Calculated properties

We ran harmonic transition-state theory on RPBE//rev-vdW-DF2 on the reaction Ir(Me-amd)* + H* → Ir* + HMe-amd* on Ir(111) (HMe-amd: N,N'-dimethylacetamidine, Me-amd: N,N'-dimethylacetamidinate) (remark: the saddle is only one stage's, and another may be higher; DFT didn't follow the whole path) and found that its 200 °C forward rate constant per site at unit coverages, log10(k/s⁻¹) is -10.1, its 300 °C forward rate constant per site at unit coverages, log10(k/s⁻¹) is -6.4, its 400 °C forward rate constant per site at unit coverages, log10(k/s⁻¹) is -3.8 and its log10 of the reverse rate constant in s⁻¹ at 300 °C, per site at unit coverages is 8.8.
We ran harmonic transition-state theory on r²SCAN+rVV10//rev-vdW-DF2 on the reaction (CH3)2NNH2* → CH3N(CH2)NH2* + H* on Ru(0001) (remark: the same calculation in rev-vdW-DF2 missed its lab check on barriers) and found that its log10 of the rate constant of the forward reaction in s⁻¹ at 200 °C is 8.2, its log10 of the rate constant of the forward reaction in s⁻¹ at 300 °C is 9.0, its log10 of the rate constant of the forward reaction in s⁻¹ at 400 °C is 9.5, its log10 of the reverse rate constant in s⁻¹ at 300 °C, per site at unit coverages is 3.3 and its log10 of the reactive sticking probability at 300 °C is 0.0.